Calculated properties

crystal & space group & system & functional & remark & result \\
\hline
CaLa2YIn8 & R3m & - & r2SCAN & - & volume 27 Å³ per atom \\
LaTa₂N₄ & Cmcm, no. 63 & V_Ta⁰ defect, vs. pure elements, 42 atoms/cell & r2SCAN+SOC & - & defect formation energy 4.6 eV \\
Mn₅Si & P6̄2m, no. 189 & - & PET-OMat-S (machine-learned potential) & - & bulk modulus 140 GPa \\
(0 0 1)-oriented Pb₄SSe₃ surface & P2₁/m, no. 11 & 12.1 Å thick film & r2SCAN & - & electron affinity 3.2 eV \\
LaAuGaAl2 & - & (100) film, about 9 Å thick ({100} on the underlying tetragonal axes), with Sn for the outermost Al & BEEF-vdW & - & work function 4.2 eV \\
ZrNi₂Al₅ & I4/mmm, no. 139 & W_Zr defect, 1 of 5 replaced & r2SCAN+SOC & - & density of states within about 0.4 eV of the Fermi level 0.276 states/eV per atom \\
(112̄0)-oriented SrRu₂O₆ surface & P3̄1m, no. 162 & 7.9 Å thick film & PET-MAD-S 1.6 (machine-learned potential) & - & surface energy 0.9 J/m² \\
PtCu3 & Pm-3m & Zr substituting for Cu, 1 in 24 & r2SCAN & - & lattice constant a 3.714 Å; mean distance from the doped site to its 12 nearest neighbours 2.700 Å; change in volume per atom 2.501 % \\
(0 1 0)-oriented WMo₂Si₆ surface & Fmmm, no. 69 & 7.8 Å thick film & r2SCAN+SOC & - & density of states within about 0.2 eV of the Fermi level 0.456 states/eV per atom \\
Sr2Au2Al & Fdd2 & (100) surface, 8.1 Å film & PBEsol & - & surface energy 0.8 J/m² \\
MnIrPtGa & I-4m2 & Au substituting for Ir, 1 in 8 & PBEsol & - & substitution energy 0.9 eV \\
(1 0 0)-oriented V₃Rh₇ surface & C2/m, no. 12 & 13.3 Å thick film & HSE06 & doubtful: it includes the strain energy of another functional's geometry & surface energy 2.7 J/m² \\